Compound & System & Method & Remark & Result \\
\hline
outward H diffusion at stepped Ru(10$\bar{1}$5) & weakest-bound of 10 H adatoms per supercell (9.9 atoms/nm²), from its preferred site 2.15 to 4.3 Å below the surface to its preferred subsurface site in the top 2.15 Å, others still adsorbed & rev-vdW-DF2 & not checked against measurements & overall classical barrier height (ZPE excluded) 0.69 eV; shift in activation energy due to zero-point vibrations 0.06 eV; prefactor of the rate constant at 300 °C 8.6e+12 s⁻¹ \\
inward diffusion of N at the stepped Mo(321) surface & the most weakly bound atom of an adsorbed layer of 10.8 N atoms/nm² (6 per cell), with the others left on the surface, from its most stable site up to 2.15 Å deep to that 2.15 to 4.3 Å deep & rev-vdW-DF2 & not checked against measurements; metastable, as a structure with another adatom moved lies lower; a whole plane shifted sideways, so it may depend on the slab's size & overall classical barrier height (ZPE excluded) 1.86 eV; shift in activation energy due to zero-point vibrations -0.03 eV; prefactor of the rate constant at 300 °C 7.9e+12 s⁻¹ \\
P migration toward the Si-terminated (011) face of PtSi from below & in the b < a < c setting, P surface density 1.3 atoms/nm², from the most stable site in the top 2.37 Å to the most stable adsorbed site & BEEF-vdW on rescaled rev-vdW-DF2 geometries & not checked against measurements; metastable, as a structure with a displaced host atom lies over 1 eV lower; the saddle leads to a state with a displaced host atom & overall classical barrier height (ZPE excluded) 0.22 eV \\
alpha-Al$_2$O$_3$(1$\bar{1}$02) bearing 4.1 terminal OH/nm² and 4.1 bridging OH/nm² & etch step *Al + *OH + HCl(g) + H2O(g) → *Al-Cl + H2O(g) + H2O(g) (HCl turning OH into H2O, with H2O as the proton's relay), computational cell spanning 1.22 nm² in the surface plane & HSE06-D3(BJ)//r²SCAN+rVV10 & not checked against measurements; a better way to the gas may need less; no saddle was found; the barrier from the intact adsorbed state is unknown; the path is probably at a poor site & overall reaction barrier, taken as the greatest climb from any state to a later one on the energy profile including desorption 2.15 eV \\
(0001) surface of β-Si$_3$N$_4$ covered with NH$_2$ (6.0 nm⁻²) and NH (6.0 nm⁻²) & reaction N-Ta(NtBu)(NEt2)2* + N2H4 → N-Ta(NtBu)(NEt2)(NHNH2)* + HNEt2 (co-reactant's ligand exchange; following N-H* + Ta(NtBu)(NEt2)3 → N-Ta(NtBu)(NEt2)2* + HNEt2; the grafted Ta is bonded to one NH of the surface), calculated in a cell of 1.50 square nanometers & r²SCAN+rVV10 & this method missed its lab check on barriers; a higher saddle may lie on the way; includes a rearrangement after desorption & overall barrier for reaction and desorption, taken as the largest uphill energy difference from any earlier to any later state 0.96 eV \\
InF$_3$(01$\bar{1}$2) & ligand transfer F* + Si(CH3)3(NMe2) → NMe2* + SiF(CH3)3, which hands NMe2 to a top In atom (originally bonded to 6 F), simulation cell with a 1.17 nm² cross-section parallel to the surface & RPBE//r²SCAN+rVV10 & r2SCAN+rVV10 missed its lab check on barriers; a lower path may exist; includes a rearrangement after desorption & effective barrier including desorption, defined as the largest rise from any state to a later state 1.35 eV \\
α-cristobalite SiO2(101) with 4.9 single silanols per nm² & reaction O-Sb(OEt)2* + Se(SiMe3)2 → O-Sb(OEt)(Se(SiMe3))* + SiMe3(OEt) (ligand swap with a co-reactant; following O-H* + Sb(OEt)3 → O-Sb(OEt)2* + EtOH; the grafted Sb is bonded to one O of the surface), 1.63 nm² cell & ωB97M-V//r²SCAN+rVV10 & not checked against measurements; includes a rearrangement after desorption & energetic span of the reaction path, desorption included (largest rise from any state to a later one) 1.02 eV \\
5-fold site on the ScF$_3$(100) surface & ligand transfer F* + SiHCl(CH3)2 → Cl* + SiHF(CH3)2, which hands Cl to a top Sc atom (originally bonded to 5 F), simulation cell with a 1.62 nm² cross-section parallel to the surface & ωB97M-V//r²SCAN+rVV10 & r2SCAN+rVV10 missed its lab check on barriers; a lower path may exist; a more strongly bound state lies off this path & effective barrier including desorption, defined as the largest rise from any state to a later state 0.71 eV \\
amorphous HfO$_2$ with 6.7 F/nm² & ligand transfer F* + AlCl(CH3)2 → CH3* + AlFCl(CH3), which hands CH3 to a top Hf atom (originally bonded to 5 F and 1 O), simulation cell with a 1.19 nm² cross-section parallel to the surface & HSE06-D3(BJ)//r²SCAN+rVV10 & r2SCAN+rVV10 missed its lab check on barriers; a more strongly bound state lies off this path; one patch of a glass that a learned potential made; the barrier may be largely the molecule's release from another site; the surface is metastable, as it has a lower form & effective barrier including desorption, defined as the largest rise from any state to a later state 2.38 eV \\
otherwise hydrogen-terminated Si(001)-2×1 surface & reaction GeCl3* + H* → GeCl2* + HCl(g) (elimination from an adsorbed fragment; the group's Cl leaves with the other site's H) at the two atoms of one dimer (Si-GeCl3 and Si-H), calculated in a cell of 2.36 square nanometers & r²SCAN+rVV10 & not checked against measurements; the path ends above the lowest product, and the step's own rise may be far lower; the path's product lies well above the lowest; the saddle may be that of another motion & overall barrier for reaction and desorption, taken as the largest uphill energy difference from any earlier to any later state 3.15 eV \\